Calculated properties

ωB97M-V/SMD//B3LYP-D4 run on fourth transition structure for aqueous hydrolysis of Si-O in Si(OSiH₃)F₂-OSiH₃, as a cluster model of SiO₂, 4 further explicit waters, in pure water, associative path; at this point: Si-O breaks finished: WBI of the Si–O bond to the leaving group = 0.20, q_IAO(central Si) = 2.00 e, IAO charge on the leaving O = -0.88 e
ωB97M-V/SMD//B3LYP-D4 run on third transition state in the aqueous cleavage of the Si-O bond of Si(OSiH3)3-OH (a cluster model of SiO2) by HO2⁻ (keeping its O-O bond), 3 further explicit waters, etchant at 1 mol/L, associative path; at this point: Si-O breaks finished: WBI of the Si–O bond to the leaving group = 0.24, q_IAO(central Si) = 1.86 e, IAO charge on the leaving O = -0.74 e
ωB97M-V/SMD//B3LYP-D4 run on the fifth transition state in the aqueous cleavage of the Si-O bond of Si(OH)F2-OSi(OH)3 (a cluster model of SiO2) by two HF, 3 further explicit waters, etchant at 1 mol/L, its parts already together, associative path; at this point: Si-O breaks finished: WBI of the Si–O bond to the leaving group = 0.04, q_IAO(central Si) = 2.06 e, IAO charge on the leaving O = -0.91 e
ωB97M-V/SMD//B3LYP-D4 run on aqueous Si(CH2NH2)(OH)2-OSiH3, before any attack on the bond shown by the dash finished: WBI of the Si–O bond to the leaving group = 0.72, q_IAO(central Si) = 1.85 e, IAO charge on the leaving O = -1.02 e, HOMO energy = -9.323 eV, ε_LUMO (orbital may be diffuse) = 0.763 eV
ωB97M-V/SMD//B3LYP-D4 run on third transition state in the aqueous cleavage of the Si-O bond of SiF3-OAl(OH)2(H2O) (a cluster model of a silicate of Al) by acid hydrolysis with H3O⁺, 3 further explicit waters, etchant at 1 mol/L, associative path; at this point: Si-O breaks and H transfer finished: WBI of the Si–O bond to the leaving group = 0.07, q_IAO(central Si) = 2.08 e, IAO charge on the leaving O = -0.98 e
ωB97M-V/SMD//B3LYP-D4 run on first transition state in the aqueous cleavage of the Si-O bond of Si(OH)3-OAl(OH)3⁻ (a cluster model of a silicate of Al) by water (helped by H3PO4), 3 further explicit waters, etchant at 1 mol/L, associative path; at this point: Si-O forms and H transfer finished: WBI of the Si–O bond to the leaving group = 0.62, q_IAO(central Si) = 1.89 e, IAO charge on the leaving O = -0.95 e, WBI of the forming Si–O bond = 0.35
ωB97M-V/SMD//B3LYP-D4 run on third transition state of the Si-O bond rupture mechanism in the wet etching of SiO₂ by aqueous HF₂⁻ (cluster model Si(OSiH₃)F₂-OSiH₃), 4 further explicit waters, etchant at 1 mol/L, associative path; at this point: H transfer finished: WBI of the Si–O bond to the leaving group = 0.42, q_IAO(central Si) = 1.95 e, IAO charge on the leaving O = -0.90 e
ωB97M-V/SMD//B3LYP-D4 run on second transition state in the aqueous cleavage of the Si-O bond of Si(OH)3-OHf(OH)3 (a cluster model of a silicate of Hf) by F⁻, 3 further explicit waters, etchant at 1 mol/L, associative path; at this point: 2 H transfers finished: WBI of the Si–O bond to the leaving group = 0.52, q_IAO(central Si) = 1.89 e, IAO charge on the leaving O = -0.91 e
ωB97M-V/SMD//B3LYP-D4 run on the second transition state in the aqueous cleavage of the Si-O bond of Si(OH)3-OH by H3PO4, 2 further explicit waters, etchant at 1 mol/L, associative path; at this point: H transfer finished: WBI of the Si–O bond to the leaving group = 0.55, q_IAO(central Si) = 1.90 e, IAO charge on the leaving O = -0.75 e
ωB97M-V/SMD//B3LYP-D4 run on the first intermediate in the aqueous cleavage of the Si-O bond of Si(OSiH3)(OH)F-OSiH3 (a cluster model of SiO2) by H3PO4 with H3O⁺, 3 further explicit waters, etchant at 1 mol/L, its parts already together, associative path; at this point: adduct finished: WBI of the Si–O bond to the leaving group = 0.70, q_IAO(central Si) = 1.92 e, IAO charge on the leaving O = -1.02 e
ωB97M-V/SMD//B3LYP-D4 run on first saddle point along the Si–O bond-breaking path for Si(OSiH₃)(OH)₂-OSiH₃ (SiO₂ cluster model) + H2O in the aqueous phase, 2 further explicit waters, in pure water, associative path; at this point: Si-O forms finished: WBI of the Si–O bond to the leaving group = 0.70, q_IAO(central Si) = 1.90 e, IAO charge on the leaving O = -1.01 e, WBI of the forming Si–O bond = 0.23
ωB97M-V/SMD//B3LYP-D4 run on first transition state in the aqueous cleavage of the Si-O bond of Si(CH3)(OH)2-OSi(OH)3 (a cluster model of a low-k organosilicate) by H3PO4 with H3O⁺, 3 further explicit waters, etchant at 1 mol/L, its parts already together, associative path; at this point: Si-O forms and H transfer finished: WBI of the Si–O bond to the leaving group = 0.72, q_IAO(central Si) = 1.81 e, IAO charge on the leaving O = -1.01 e, WBI of the forming Si–O bond = 0.20